Computed values

At the r2SCAN + harmonic transition-state theory level, an O vacancy near the interface of amorphous SiO2 on amorphous InGaZnO4 (model 2) (5.4 Å into the amorphous SiO2 from interface 1, total charge 0, reaction: Si-Si + NH3 → Si-NH2 + H-Si) (remark: one path at one site in one model; only H's modes are counted; no tunnelling; not checked against measurements) shows a forward H/D kinetic isotope effect at 125 °C of 4.0, a forward H/D kinetic isotope effect at 400 °C of 2.4, a kinetic isotope effect on the reverse rate constant, k_H/k_D, at 125 °C of 2.1 and a kinetic isotope effect on the reverse rate constant, k_H/k_D, at 400 °C of 1.7.
At the r2SCAN + harmonic transition-state theory level, a Si dangling bond (backed by two O and one Si) near the interface of SiO2 on Si0.75Ge0.25(110) strained to Si (1.4 Å into the amorphous SiO2 from interface 1, total charge +1, reaction: Si-H + H on an anion → bare Si + H2) (remark: one path at one site in one model; only H's modes are counted; no tunnelling; the same calculation in HSE06 missed its lab check) shows a forward H/D kinetic isotope effect at 125 °C of 3.9, a forward H/D kinetic isotope effect at 400 °C of 2.4, a kinetic isotope effect on the reverse rate constant, k_H/k_D, at 125 °C of 2.0 and a kinetic isotope effect on the reverse rate constant, k_H/k_D, at 400 °C of 1.9.
At the r2SCAN + harmonic transition-state theory level, a regular N atom near the interface of nitrided SiO2 on the polar faces of 4H-SiC (1.1 Å into the amorphous SiO2 from interface 1, the Si face, (0001), of 4H-SiC against nitrided SiO2, total charge +1, reaction: H in a bond of the channel → H on the interface's N) (remark: one path at one site in one model; only H's modes are counted; no tunnelling; not checked against measurements) shows a forward H/D kinetic isotope effect at 125 °C of 2.7 and a forward H/D kinetic isotope effect at 400 °C of 1.9.
According to r2SCAN + harmonic transition-state theory, an O vacancy near the interface of monoclinic HfO2(001) on amorphous SiO2 (6.0 Å into the amorphous SiO2 from interface 1, total charge 0, reaction: Si-Si + a free H atom → Si• + H-Si, or a bridge of H) (remark: one path at one site in one model; only H's modes are counted; no tunnelling; not checked against measurements) has a forward H/D kinetic isotope effect at 125 °C of 1.4, a forward H/D kinetic isotope effect at 400 °C of 1.4, a kinetic isotope effect on the reverse rate constant, k_H/k_D, at 125 °C of 4.2 and a kinetic isotope effect on the reverse rate constant, k_H/k_D, at 400 °C of 2.3.